Relaxed structures from a DFT study of interstitial Au in HfZrO4 (P21)

They can include metastable forms and reference structures, such as a clean host or a free molecule. Learned potentials proposed many of the starting structures, and made any amorphous part.

A periodic cell (AuHf16O64Zr16, charge +1), relaxed in r2SCAN with forces of up to 0.27 eV/Å left:
97
Lattice="-0.0046 0 10.5321 10.0993 0 5.2652 -0.0023 10.1551 5.266" pbc="T T T"
O 2.192 0.74 1.913
Zr 1.205 2.584 2.427
Zr 3.89 0.051 2.796
O 2.952 3.245 3.289
O 0.173 1.303 3.785
O 5.239 1.365 3.869
O 0.194 6.334 3.88
O 0.255 3.841 3.998
O 7.925 0.703 4.607
O 2.867 0.776 4.564
O 2.823 5.873 4.563
Hf 3.833 2.588 5.139
Hf 1.163 5.104 5.447
Hf 6.218 0.046 5.452
O 7.223 3.29 5.946
O 2.177 3.321 5.957
O 2.211 8.366 5.989
O 4.847 1.325 6.469
O 9.909 1.286 6.454
O 4.837 6.402 6.49
O 4.853 3.857 6.664
O 2.181 0.717 7.187
O 7.195 0.738 7.2
O 2.158 5.808 7.187
O 7.176 5.779 7.216
Zr 1.17 2.53 7.718
Zr 6.212 2.595 7.722
Zr 6.232 7.695 7.685
Zr 1.216 7.657 7.751
Zr 8.916 0.018 8.041
Zr 8.925 5.135 8.033
Zr 3.876 0.04 8.05
Zr 3.872 5.133 8.063
O 7.962 3.272 8.54
O 2.876 3.263 8.584
O 2.909 8.387 8.621
O 8.013 8.083 8.656
O 5.229 1.316 9.121
O 0.196 6.361 9.134
O 5.25 6.415 9.13
O 0.249 1.207 9.153
O 0.114 3.788 9.28
O 5.228 3.861 9.299
O 0.2 8.91 9.34
O 5.274 8.958 9.3
O 7.901 0.774 9.838
O 2.847 5.851 9.829
O 2.901 0.725 9.851
O 7.95 5.733 9.875
Hf 8.958 2.61 10.195
Hf 3.858 2.566 10.309
Hf 3.9 7.663 10.351
Hf 8.912 7.534 10.453
Hf 1.207 0.018 10.73
Hf 1.148 5.069 10.652
Hf 6.199 5.146 10.671
Hf 1.218 10.141 10.673
O 2.144 3.253 11.158
O 7.139 3.353 11.161
O 2.217 8.354 11.239
O 7.248 8.388 11.225
O 10.054 1.335 11.582
O 4.949 1.363 11.761
O 4.83 6.432 11.759
O 9.923 6.355 11.781
O 9.878 3.842 11.894
O 4.694 3.96 11.856
O 4.872 8.946 11.91
O 9.939 8.9 11.964
O 2.096 5.756 12.431
O 7.191 5.848 12.435
Au 8.142 1.887 12.623
Zr 1.217 7.586 13
Zr 6.225 7.673 12.996
Zr 5.837 2.824 13.073
Zr 8.903 5.158 13.327
Zr 3.801 5.23 13.361
O 7.963 8.335 13.849
O 2.914 8.314 13.857
O 7.723 3.458 13.956
O 5.237 6.419 14.417
O 5.126 3.956 14.647
O 5.247 8.938 14.564
O 0.241 8.791 14.698
O 7.928 5.825 15.091
Hf 8.923 7.618 15.613
Hf 3.883 7.673 15.639
Hf 8.909 2.534 15.659
Hf 6.221 10.138 15.92
Hf 6.241 5.156 15.993
O 7.135 8.139 16.359
O 9.894 6.354 16.985
O 4.815 8.948 17.15
O 9.89 3.823 17.16
O 9.944 8.872 17.223
O 7.248 10.148 17.714
Zr 8.997 9.844 18.789

A periodic cell (AuHf16O64Zr16, charge +1), relaxed in r2SCAN with forces of up to 0.14 eV/Å left:
97
Lattice="-0.0046 0 10.5321 10.0993 0 5.2652 -0.0023 10.1551 5.266" pbc="T T T"
O 2.154 0.535 1.855
Zr 1.216 2.292 2.286
Zr 3.9 0.03 2.821
O 3.031 2.877 3.232
O 0.166 1.287 3.81
O 5.282 1.268 3.887
O 0.108 6.461 3.905
O 0.069 3.886 4.211
O 7.891 0.723 4.548
O 2.87 0.666 4.588
O 2.945 5.779 4.625
Hf 3.859 2.525 5.075
Hf 1.16 0.016 5.413
Hf 6.208 0.01 5.423
Hf 1.157 5.118 5.635
O 2.187 3.29 5.94
O 7.207 3.265 5.946
O 2.149 8.262 5.922
O 9.919 1.187 6.379
O 4.833 1.273 6.462
O 4.851 6.364 6.476
O 4.859 3.82 6.644
O 2.128 0.691 7.18
O 7.201 0.71 7.172
O 7.19 5.807 7.181
O 2.145 5.807 7.252
Zr 1.184 2.527 7.742
Zr 6.208 2.547 7.707
Zr 6.209 7.652 7.728
Zr 1.166 7.667 7.757
Zr 3.857 0.01 8.04
Zr 3.893 5.092 8.06
Zr 8.832 5.072 8.055
O 2.905 3.243 8.57
O 7.9 3.254 8.607
O 2.899 8.323 8.599
O 7.914 8.348 8.604
O 0.16 1.275 9.094
O 5.225 1.273 9.116
O 0.185 6.355 9.14
O 5.23 6.36 9.127
O 0.186 3.81 9.317
O 5.246 3.821 9.31
O 0.184 8.9 9.317
O 5.228 8.894 9.318
O 2.842 0.746 9.802
O 7.885 0.728 9.81
O 2.849 5.807 9.8
O 7.877 5.846 9.819
Hf 3.886 2.537 10.322
Hf 8.879 2.506 10.365
Hf 3.846 7.619 10.353
Hf 8.914 7.64 10.352
Hf 1.154 5.06 10.619
Hf 6.241 5.087 10.668
O 2.178 3.245 11.147
O 7.25 3.284 11.229
O 2.168 8.387 11.211
O 7.233 8.374 11.233
O 4.838 1.282 11.721
O 9.889 1.282 11.704
O 4.922 6.379 11.714
O 9.845 6.364 11.792
O 4.884 3.824 11.9
O 4.838 8.891 11.912
O 9.9 8.871 11.905
O 9.931 3.819 11.999
O 2.421 5.987 12.279
O 7.182 0.715 12.421
O 7.175 5.766 12.471
Zr 6.229 2.528 12.987
Zr 1.139 7.722 12.963
Zr 6.25 7.673 12.968
Zr 8.878 0.03 13.314
Zr 4.135 5.133 13.297
Zr 8.886 5.091 13.347
Zr 8.891 10.14 13.304
Au 1.488 4.737 13.538
O 7.927 3.232 13.866
O 2.852 8.344 13.885
O 7.958 8.307 13.871
O 5.309 6.39 14.414
O 0.158 8.918 14.538
O 5.256 3.835 14.569
O 5.23 8.9 14.564
O 7.92 5.796 15.13
Hf 8.897 2.533 15.608
Hf 3.866 7.62 15.627
Hf 8.918 7.611 15.634
Hf 1.18 10.08 15.878
Hf 6.194 10.152 15.945
Hf 6.22 5.082 15.982
O 7.227 8.352 16.48
O 9.957 6.336 17.001
O 9.802 3.709 17.143
O 4.837 8.903 17.182
O 9.873 8.903 17.167

A periodic cell (AuHf32O128Zr32, charge -1), relaxed in r2SCAN with forces of up to 0.16 eV/Å left:
193
Lattice="10.1016 -10.1551 -0.0009 -10.1016 -10.1551 0.0009 -10.097 0 -10.5312" pbc="T T T"
Hf -13.954 -15.218 -10.369
Hf -8.933 -15.234 -10.373
Hf -19.059 -10.141 -10.399
Hf -13.982 -10.122 -10.364
Hf -8.927 -10.114 -10.378
Hf -3.895 -10.128 -10.381
Hf -13.97 -5.08 -10.343
Hf -8.913 -5.081 -10.339
O -2.849 -11.964 -9.9
O -7.884 -11.914 -9.855
O -7.924 -1.796 -9.858
O -7.894 -17.023 -9.83
O -12.958 -11.933 -9.848
O -12.953 -6.891 -9.813
O -7.897 -6.877 -9.81
O -2.844 -6.875 -9.831
O -10.279 -13.95 -9.34
O -5.235 -13.946 -9.317
O -15.354 -8.863 -9.315
O -10.296 -8.871 -9.328
O -5.256 -8.865 -9.334
O -0.208 -8.876 -9.349
O -10.283 -3.816 -9.304
O -5.218 -3.778 -9.341
O -15.356 -11.4 -9.159
O -10.271 -11.405 -9.186
O -10.268 -16.507 -9.137
O -5.234 -16.482 -9.128
O -5.212 -11.405 -9.122
O -0.186 -11.412 -9.149
O -10.278 -6.347 -9.093
O -5.224 -6.326 -9.126
O -7.957 -19.603 -8.62
O -12.995 -14.537 -8.596
O -7.908 -14.499 -8.647
O -2.897 -14.536 -8.585
O -13.007 -9.455 -8.601
O -7.949 -9.455 -8.601
O -2.896 -9.45 -8.644
O -7.922 -4.346 -8.605
Zr -8.861 -12.658 -8.154
Zr -8.907 -17.77 -8.071
Zr -13.974 -12.67 -8.142
Zr -3.844 -12.662 -8.08
Zr -13.968 -7.583 -8.051
Zr -3.859 -7.594 -8.075
Zr -8.928 -2.518 -8.071
Zr -8.942 -7.613 -8.014
Zr -11.281 -15.253 -7.75
Zr -11.284 -10.153 -7.759
Zr -6.215 -15.188 -7.74
Zr -16.33 -10.11 -7.724
Zr -6.212 -10.128 -7.748
Zr -1.179 -10.125 -7.745
Zr -11.284 -5.094 -7.683
Zr -6.235 -5.067 -7.725
O -12.109 -12.113 -7.294
O -7.21 -17.036 -7.184
O -7.163 -12.002 -7.219
O -2.15 -11.949 -7.217
O -2.12 -6.962 -7.227
O -7.207 -6.903 -7.181
O -7.22 -1.802 -7.2
O -12.272 -6.957 -7.141
O -9.772 -14.014 -6.711
O -4.877 -13.893 -6.681
O -9.96 -8.896 -6.672
O -4.854 -8.859 -6.677
O 0.192 -8.882 -6.675
O -9.919 -3.802 -6.668
O -4.896 -3.782 -6.689
O -9.753 -11.402 -6.577
O -14.984 -8.803 -6.628
O -9.876 -16.518 -6.466
O -4.852 -16.423 -6.477
O -4.842 -11.381 -6.469
O 0.191 -11.404 -6.49
O -14.969 -11.336 -6.528
O -4.838 -6.324 -6.461
O -9.938 -6.355 -6.418
O -2.224 -14.4 -5.998
O -12.33 -9.553 -6
O -7.223 -9.396 -5.98
O -2.188 -9.411 -5.974
O 2.855 -9.38 -5.961
O -7.272 -4.358 -5.962
O -7.199 -14.516 -5.94
O -2.061 -4.542 -5.944
Hf -6.206 -17.707 -5.457
Hf -10.844 -12.78 -5.527
Hf -6.221 -12.653 -5.445
Hf -1.169 -12.666 -5.445
Hf -6.21 -7.588 -5.429
Hf -1.155 -7.609 -5.442
Hf -6.28 -2.527 -5.445
Hf -11.414 -7.715 -5.289
Au -3.194 -2.352 -5.259
Hf -8.851 -15.302 -5.076
Hf -3.903 -15.095 -5.11
Hf 1.178 -10.151 -5.101
Hf -8.879 -10.125 -5.117
Hf -3.872 -10.122 -5.103
Hf -8.949 -5.104 -5.087
Hf -3.856 -5.105 -5.04
Hf -14.018 -10.004 -4.937
O -2.861 -16.736 -4.592
O -7.936 -11.988 -4.586
O 2.101 -12.009 -4.619
O -2.857 -11.925 -4.582
O -7.888 -6.877 -4.559
O -2.86 -6.934 -4.582
O 2.207 -6.907 -4.55
O -0.22 -13.965 -4.081
O -10.157 -8.902 -4.106
O -5.235 -8.854 -4.061
O -0.185 -8.881 -4.072
O -0.116 -3.848 -4.054
O -5.266 -13.876 -4.043
O -10.315 -11.438 -3.958
O 4.635 -11.392 -3.989
O 4.861 -8.768 -3.989
O -5.321 -3.825 -4.014
O -5.261 -16.405 -3.881
O -5.246 -11.374 -3.88
O -0.207 -11.411 -3.871
O -5.227 -6.345 -3.866
O -0.203 -16.528 -3.81
O -0.167 -6.358 -3.839
O -2.46 -18.87 -3.695
O -7.897 -9.475 -3.353
O -7.93 -14.527 -3.324
O 2.121 -14.547 -3.324
O -2.904 -14.424 -3.328
O -2.901 -9.452 -3.33
O 2.161 -9.479 -3.336
O -2.958 -4.555 -3.241
O -3.349 -0.528 -3.052
Zr -3.862 -17.596 -2.821
Zr -8.924 -12.668 -2.769
Zr 1.182 -12.681 -2.812
Zr -3.871 -12.627 -2.795
Zr -8.93 -7.638 -2.788
Zr -3.854 -7.589 -2.791
Zr 1.194 -7.625 -2.773
Zr -3.885 -2.532 -2.714
Zr -11.476 -10.221 -2.565
Zr -1.197 -15.184 -2.478
Zr -6.212 -10.121 -2.464
Zr -1.182 -10.133 -2.472
Zr 3.904 -10.14 -2.459
Zr -6.248 -5.063 -2.471
Zr -6.235 -15.166 -2.443
Zr -1.18 -5.072 -2.433
O -1.984 -2.177 -2.001
O -7.197 -11.991 -1.939
O -2.15 -11.953 -1.919
O 2.885 -12.001 -1.935
O -7.2 -6.921 -1.925
O -2.125 -6.949 -1.921
O 2.89 -6.881 -1.92
O -2.216 -16.912 -1.841
O -4.861 -13.916 -1.396
O 0.172 -13.943 -1.406
O -9.967 -8.872 -1.427
O -4.858 -8.862 -1.387
O 0.183 -8.877 -1.393
O 5.27 -8.83 -1.404
O 0.242 -3.821 -1.371
O -4.874 -3.809 -1.346
O 0.193 -16.489 -1.196
O -4.879 -16.442 -1.19
O -9.921 -11.404 -1.244
O -4.857 -11.389 -1.204
O 0.214 -11.401 -1.221
O -4.848 -6.336 -1.196
O 0.202 -6.349 -1.174
O 5.169 -11.416 -1.15
O 7.874 -9.43 -0.782
O 2.838 -14.494 -0.708
O -2.201 -14.435 -0.682
O -7.263 -9.401 -0.703
O -2.194 -9.41 -0.685
O 2.852 -9.381 -0.71
O 2.867 -4.329 -0.669
O -2.145 -4.438 -0.625
Hf -1.169 -17.77 -0.207
Hf -6.231 -12.669 -0.167
Hf -1.157 -12.665 -0.183
Hf 3.869 -12.71 -0.162
Hf -6.228 -7.599 -0.173
Hf -1.175 -7.602 -0.156
Hf 3.873 -7.588 -0.175
Hf -1.144 -2.574 -0.162

A periodic cell (AuHf16O64Zr16, charge -1), relaxed in r2SCAN with forces of up to 0.19 eV/Å left:
97
Lattice="-0.0046 0 10.5321 10.0993 0 5.2652 -0.0023 10.1551 5.266" pbc="T T T"
O 2.151 0.741 1.913
Zr 1.171 2.608 2.426
Zr 3.892 0.029 2.733
O 2.898 3.191 3.355
O 5.245 1.264 3.838
O 0.181 1.383 3.935
O 0.199 6.427 3.875
O 0.235 3.903 4.029
O 7.917 0.702 4.537
O 2.87 0.689 4.563
O 2.833 5.817 4.571
Hf 3.897 2.504 5.133
Hf 1.139 0.021 5.404
Hf 1.178 5.118 5.449
O 2.187 8.364 5.92
O 7.222 3.171 5.999
O 2.202 3.28 5.958
O 4.88 1.246 6.459
O 9.905 1.358 6.491
O 4.796 6.319 6.487
O 4.88 3.767 6.71
O 7.221 0.572 7.155
O 2.112 0.719 7.163
O 7.156 5.731 7.237
O 2.154 5.763 7.199
Zr 1.157 2.583 7.715
Zr 1.202 7.641 7.697
Zr 6.195 7.596 7.716
Zr 6.356 2.438 7.871
Zr 3.813 0.034 8.025
Zr 8.94 5.196 8.036
Zr 3.868 5.033 8.057
Zr 8.93 0.159 8.218
O 2.967 8.28 8.5
O 7.977 8.315 8.501
O 2.871 3.219 8.608
O 7.995 3.482 8.561
O 5.095 1.232 9.08
O 0.18 1.304 9.133
O 5.22 6.32 9.13
O 0.225 6.335 9.165
O 0.415 8.925 9.185
O 5.251 8.898 9.249
O 0.183 3.819 9.309
O 5.252 3.76 9.37
O 7.491 1.432 9.52
O 2.809 0.705 9.813
O 2.84 5.8 9.814
O 7.912 5.867 9.854
Hf 8.921 2.711 10.335
Hf 3.822 7.631 10.256
Hf 8.928 7.668 10.26
Hf 3.874 2.495 10.359
Hf 1.129 0.048 10.701
Hf 1.154 5.106 10.679
Hf 6.22 5.079 10.685
Hf 6.215 10.146 10.656
O 7.116 8.267 11.086
O 2.19 3.28 11.223
O 2.168 8.316 11.184
O 7.274 3.38 11.279
O 4.883 1.272 11.706
O 9.849 1.338 11.712
O 4.698 6.301 11.694
O 9.919 6.403 11.701
O 4.729 8.905 11.804
O 4.839 3.788 11.937
O 9.917 3.875 11.931
O 9.907 8.976 11.851
O 7.22 0.663 12.367
O 2.106 5.73 12.48
O 7.038 5.68 12.496
Zr 5.79 7.525 12.921
Zr 6.211 2.541 12.956
Zr 1.213 7.645 12.984
Au 8.238 7.817 13.123
Zr 8.944 0.05 13.289
Zr 3.793 4.996 13.352
Zr 8.86 5.071 13.381
O 2.97 8.267 13.825
O 7.942 3.179 13.861
O 5.159 6.293 14.421
O 0.226 8.94 14.537
O 5.276 8.873 14.508
O 5.235 3.778 14.619
O 7.956 5.609 15.199
O 8.343 9.596 15.334
Hf 8.905 2.563 15.626
Hf 3.886 7.629 15.653
Hf 8.912 7.639 15.665
Hf 6.408 10.079 15.853
Hf 6.21 5.018 16.034
O 7.054 7.995 16.425
O 9.919 6.411 17.017
O 4.864 8.905 17.122
O 9.899 3.873 17.163
O 9.972 8.918 17.202

A periodic cell (AuHf16O64Zr16, charge -1), relaxed in r2SCAN with forces of up to 0.15 eV/Å left:
97
Lattice="-0.0046 0 10.5321 10.0993 0 5.2652 -0.0023 10.1551 5.266" pbc="T T T"
Zr 1.182 2.63 2.445
Zr 4.133 0.245 2.704
O 2.828 3.379 3.423
O 0.158 6.363 3.845
O 0.175 1.351 3.879
O 5.35 1.376 3.92
O 0.134 3.822 4.013
O 7.928 0.723 4.638
O 2.935 0.822 4.609
O 2.86 5.83 4.608
Hf 3.883 2.586 5.125
Hf 1.192 4.946 5.33
Hf 6.208 0.007 5.466
Hf 1.141 0.041 5.556
O 2.155 8.227 5.846
O 2.111 3.109 5.913
O 7.224 3.264 5.979
O 4.879 6.376 6.445
O 9.985 1.24 6.521
O 4.848 1.299 6.486
O 4.835 3.846 6.699
O 7.187 0.685 7.213
O 2.058 5.332 7.171
O 7.197 5.84 7.172
O 2.124 0.689 7.251
Zr 1.297 7.238 7.527
Zr 6.142 7.647 7.747
Zr 1.157 2.58 7.757
Zr 6.181 2.553 7.783
Zr 3.868 0.014 8.049
Zr 8.86 5.118 8.072
Zr 3.857 5.127 8.173
O 3.235 7.228 8.332
Au 1.758 9.55 8.349
O 2.878 3.143 8.648
O 7.882 3.289 8.621
O 7.884 8.317 8.629
O 5.183 1.268 9.129
O 0.175 6.422 9.111
O 0.194 1.291 9.182
O 5.389 6.325 9.215
O 0.175 3.854 9.331
O 5.114 8.944 9.283
O 5.187 3.789 9.384
O 2.839 0.607 9.833
O 7.848 0.83 9.798
O 7.916 5.767 9.86
O 2.92 5.597 10.028
Hf 8.918 2.55 10.348
Hf 3.841 7.533 10.31
Hf 8.889 7.602 10.364
Hf 3.711 2.468 10.455
Hf 6.257 0.03 10.651
Hf 1.116 5.13 10.719
Hf 6.197 5.062 10.706
O 2.166 8.321 11.131
O 2.093 3.4 11.215
O 7.173 8.33 11.193
O 7.254 3.293 11.252
O 9.921 6.237 11.642
O 5.039 1.364 11.672
O 4.821 6.366 11.734
O 9.832 1.275 11.779
O 9.867 3.776 11.908
O 9.784 8.774 11.909
O 4.841 8.913 11.906
O 4.827 3.822 11.981
O 2.592 1.259 12.194
O 7.198 0.685 12.499
O 2.095 5.788 12.508
O 7.189 5.769 12.463
Zr 6.29 2.63 12.988
Zr 1.18 7.619 13.047
Zr 6.187 7.639 12.971
Zr 3.848 5.122 13.333
Zr 8.906 5.081 13.316
Zr 8.912 10.106 13.344
Zr 8.905 0.018 13.381
O 2.934 8.282 13.815
O 7.984 3.232 13.905
O 7.867 8.278 13.867
O 5.226 6.371 14.393
O 5.242 3.856 14.588
O 5.258 8.907 14.57
O 0.176 8.898 14.653
O 9.879 9.096 14.935
O 7.887 5.769 15.087
Hf 3.916 7.632 15.6
Hf 8.931 2.535 15.667
Hf 8.818 7.586 15.69
Hf 6.206 5.07 15.982
Hf 1.161 10.079 16.017
O 7.198 8.387 16.526
O 9.857 6.38 17.021
O 9.848 3.825 17.191
O 4.812 8.963 17.16
O 9.957 8.904 17.361

A periodic cell (AuHf32O128Zr32, charge -2, atomic moments summing to 0.7 μB), relaxed in r2SCAN with forces of up to 0.11 eV/Å left:
193
Lattice="10.1016 -10.1551 -0.0009 -10.1016 -10.1551 0.0009 -10.097 0 -10.5312" pbc="T T T"
Hf -8.904 -15.242 -10.388
Hf -8.945 -10.191 -10.361
Hf -3.874 -10.162 -10.372
Hf -13.996 -10.054 -10.353
Hf -13.982 -5.051 -10.361
Hf -8.913 -5.073 -10.355
Hf -13.989 -15.3 -10.256
Hf -19.015 -10.168 -10.342
O -2.823 -6.981 -9.952
O -2.868 -11.999 -9.866
O -7.996 -6.929 -9.906
O -7.878 -17.03 -9.824
O -7.876 -11.94 -9.823
O -12.921 -11.665 -9.806
O -12.953 -6.846 -9.849
O -7.894 -1.814 -9.825
O -10.165 -14.01 -9.355
O -10.312 -8.889 -9.357
O -5.246 -8.892 -9.355
O -10.259 -16.574 -9.288
O -5.244 -13.938 -9.323
O -0.182 -8.905 -9.342
O -15.376 -8.835 -9.303
O -5.462 -6.408 -9.271
O -10.281 -3.795 -9.317
O -5.198 -3.778 -9.275
O -5.22 -16.463 -9.138
O -10.291 -11.455 -9.083
O -15.329 -11.389 -9.107
O -5.227 -11.42 -9.146
O -0.186 -11.421 -9.111
O -10.311 -6.325 -9.142
O -12.593 -13.878 -9.033
O -7.943 -19.631 -8.59
O -7.906 -14.555 -8.601
O -2.893 -14.518 -8.608
O -2.945 -9.567 -8.624
O -7.948 -9.449 -8.608
O -12.996 -9.331 -8.596
O -7.913 -4.393 -8.601
O -3.551 -5.568 -8.161
Zr -8.908 -17.752 -8.058
Zr -11.615 -15.538 -8.132
Zr -8.927 -12.732 -8.052
Zr -3.853 -12.671 -8.061
Zr -13.912 -12.606 -8.068
Zr -13.971 -7.553 -8.054
Zr -8.923 -7.587 -8.094
Zr -3.915 -7.63 -8.104
Zr -8.912 -2.521 -8.055
Zr -6.237 -10.168 -7.762
Zr -11.278 -10.074 -7.768
Zr -6.217 -15.217 -7.725
Zr -16.329 -10.115 -7.704
Zr -1.198 -10.081 -7.715
Zr -6.163 -5.089 -7.743
Zr -11.277 -5.04 -7.73
O -1.964 -7.418 -7.39
O -7.143 -17.115 -7.22
O -7.18 -12.025 -7.199
O -2.142 -11.996 -7.205
O -12.256 -6.868 -7.189
O -7.25 -6.93 -7.205
O -7.206 -1.819 -7.179
O -12.262 -11.835 -7.105
O -4.844 -13.946 -6.66
O -14.951 -8.856 -6.658
O -4.874 -8.9 -6.676
O -9.929 -8.801 -6.677
O -9.91 -3.777 -6.663
O -9.784 -16.49 -6.586
O 0.239 -8.887 -6.629
O -4.858 -3.786 -6.601
O -4.842 -16.479 -6.459
O -9.787 -13.795 -6.489
O -4.85 -11.419 -6.458
O 0.202 -11.408 -6.462
O -9.833 -11.268 -6.503
O -9.909 -6.288 -6.483
O -14.959 -11.389 -6.439
O -5.02 -6.408 -6.387
O -2.191 -14.476 -5.964
O -7.246 -9.446 -5.99
O -7.238 -4.333 -5.961
O -7.198 -14.532 -5.938
O -2.154 -9.533 -5.899
O -12.281 -9.375 -5.948
O 2.87 -9.429 -5.937
Au -1.824 -4.709 -5.711
Hf -1.182 -7.588 -5.49
Hf -6.227 -17.753 -5.432
Hf -6.224 -12.688 -5.433
Hf -1.178 -12.66 -5.443
Hf -11.159 -12.389 -5.406
Hf -6.297 -7.69 -5.416
Hf -11.271 -7.566 -5.444
Hf -6.248 -2.501 -5.439
Hf -8.94 -15.193 -5.123
Hf -3.879 -15.206 -5.097
Hf -3.872 -10.158 -5.08
Hf -13.969 -10.117 -5.093
Hf -8.904 -10.082 -5.078
Hf 1.151 -10.13 -5.086
Hf -8.932 -5.039 -5.108
Hf -4.198 -5.156 -5.018
O -2.866 -17.011 -4.582
O -2.863 -11.981 -4.554
O -7.889 -11.918 -4.557
O -2.992 -7.084 -4.608
O -7.941 -6.879 -4.585
O 2.19 -6.88 -4.586
O 2.183 -11.952 -4.548
O -2.801 -1.708 -4.505
O -0.207 -13.929 -4.074
O -5.266 -8.905 -4.056
O 4.855 -8.866 -4.064
O -10.299 -8.841 -4.067
O -0.219 -8.849 -4.05
O -5.254 -13.949 -4.049
O -5.359 -3.78 -3.989
O -0.231 -3.713 -3.982
O -5.245 -16.479 -3.873
O -0.192 -16.47 -3.908
O 4.882 -11.416 -3.868
O -0.173 -6.3 -3.878
O -5.239 -11.424 -3.85
O -0.197 -11.401 -3.845
O -10.208 -11.338 -3.834
O -5.323 -6.376 -3.794
O -7.911 -9.392 -3.351
O -2.9 -19.582 -3.332
O 2.108 -14.554 -3.313
O -7.947 -14.504 -3.346
O -2.911 -14.524 -3.349
O -2.936 -9.533 -3.282
O 2.149 -9.432 -3.342
O -2.973 -4.437 -3.341
Zr -3.874 -17.739 -2.804
Zr -8.892 -12.678 -2.769
Zr -3.871 -12.678 -2.78
Zr 1.14 -12.681 -2.761
Zr -8.935 -7.569 -2.813
Zr -3.846 -7.637 -2.79
Zr 1.158 -7.591 -2.822
Zr -3.86 -2.526 -2.804
Zr -6.221 -15.201 -2.461
Zr -1.192 -15.224 -2.495
Zr 3.855 -10.151 -2.481
Zr -11.304 -10.132 -2.468
Zr -6.228 -10.143 -2.456
Zr -1.189 -10.17 -2.42
Zr -6.273 -5.043 -2.41
Zr -1.182 -5.028 -2.443
O -2.099 -17.143 -2.006
O -2.149 -6.883 -1.954
O 2.887 -6.89 -1.951
O -7.191 -11.984 -1.9
O -2.173 -12.046 -1.86
O 2.887 -11.998 -1.928
O -7.234 -6.885 -1.901
O -2.134 -1.856 -1.938
O 0.146 -13.972 -1.405
O -4.876 -13.931 -1.374
O -9.902 -8.898 -1.427
O -4.904 -8.857 -1.401
O 0.175 -8.874 -1.405
O 5.218 -8.877 -1.419
O -4.856 -3.791 -1.381
O 0.209 -3.79 -1.366
O 0.226 -16.5 -1.269
O -4.833 -16.479 -1.23
O -9.902 -11.418 -1.189
O -4.856 -11.385 -1.173
O 0.164 -11.431 -1.168
O 5.25 -11.419 -1.223
O -4.865 -6.322 -1.189
O 0.182 -6.313 -1.228
O -2.222 -14.649 -0.759
O 2.858 -14.459 -0.687
O 2.834 -9.457 -0.712
O 7.922 -9.475 -0.71
O -7.256 -9.412 -0.688
O -2.239 -9.323 -0.725
O -2.187 -4.33 -0.699
O 2.864 -4.331 -0.689
Hf -1.128 -17.816 -0.25
Hf 3.888 -12.665 -0.161
Hf -6.23 -7.595 -0.17
Hf -1.177 -7.585 -0.185
Hf 3.833 -7.624 -0.218
Hf -1.159 -2.524 -0.152
Hf -6.195 -12.682 -0.145
Hf -1.32 -12.823 -0.025

A periodic cell (AuHf16O64Zr16, charge -2, atomic moments summing to 0.7 μB), relaxed in r2SCAN with forces of up to 0.31 eV/Å left:
97
Lattice="-0.0046 0 10.5321 10.0993 0 5.2652 -0.0023 10.1551 5.266" pbc="T T T"
O 2.082 0.474 2.114
Zr 1.256 2.502 2.364
Zr 3.923 0.082 2.804
O 2.946 3.184 3.283
O 0.227 1.323 3.848
O 5.28 1.316 3.867
O 0.193 6.406 3.887
O 0.232 3.876 4.03
O 2.91 0.773 4.607
O 2.882 5.796 4.637
Hf 3.886 2.561 5.135
Hf 6.289 0.049 5.43
Hf 1.193 0.083 5.424
Hf 1.172 5.112 5.434
O 2.164 3.273 5.902
O 7.314 3.304 5.969
O 2.204 8.241 5.997
O 4.886 1.283 6.429
O 9.762 1.266 6.521
O 4.867 6.398 6.49
O 4.896 3.824 6.713
O 7.219 0.69 7.19
O 2.124 0.765 7.214
O 7.192 5.794 7.237
O 2.136 5.661 7.251
Zr 6.273 2.536 7.723
Zr 1.136 2.593 7.695
Zr 1.346 7.579 7.84
Zr 6.223 7.636 7.754
Zr 8.96 0.021 8.05
Zr 3.869 4.983 8.143
Zr 8.931 5.115 8.091
O 2.955 3.038 8.443
O 8.039 3.244 8.548
O 7.975 8.336 8.6
O 3.024 8.471 8.579
O 5.203 1.139 9.009
O 0.149 1.318 9.091
O 5.186 6.346 9.165
O 5.452 3.667 9.294
O 0.249 3.91 9.29
O 5.326 8.931 9.31
O 0.247 8.919 9.371
O 2.401 6.457 9.679
O 2.961 0.253 9.77
O 7.911 0.768 9.815
O 7.92 5.832 9.832
Hf 3.74 2.134 10.129
Hf 8.973 2.589 10.313
Hf 3.894 7.729 10.342
Hf 8.978 7.648 10.398
Hf 0.931 5.336 10.63
Hf 6.231 0.014 10.659
Hf 6.219 5.038 10.694
Hf 1.194 0.049 10.794
O 1.848 2.104 10.934
Au 3.299 4.448 10.914
O 7.343 3.283 11.225
O 7.317 8.42 11.226
O 2.336 8.598 11.351
O 9.901 1.328 11.713
O 4.866 1.359 11.684
O 4.838 6.437 11.735
O 9.945 6.377 11.733
O 9.903 3.859 11.893
O 4.964 8.906 11.881
O 9.974 8.889 11.978
O 5.269 4.033 12.256
O 7.214 0.696 12.425
O 7.263 5.903 12.395
O 2.028 5.931 12.497
Zr 6.24 7.636 12.989
Zr 1.169 7.695 13.025
Zr 6.329 2.551 13.056
Zr 3.805 10.01 13.17
Zr 8.922 0.027 13.324
Zr 8.882 5.141 13.267
Zr 3.853 5.11 13.436
O 2.983 8.141 13.817
O 7.994 3.309 13.892
O 7.936 8.379 13.881
O 10.089 6.45 14.341
O 5.286 6.351 14.419
O 5.293 8.851 14.569
O 0.214 8.953 14.625
O 5.222 3.826 14.73
O 7.899 0.824 15.054
O 7.881 5.841 15.115
Hf 9.006 2.588 15.629
Hf 3.906 7.651 15.647
Hf 8.869 7.719 15.604
Hf 6.218 5.108 16.001
O 7.219 8.382 16.511
O 9.772 6.481 17.042
O 10.025 3.881 17.128
O 4.881 8.951 17.182
O 9.929 8.964 17.175
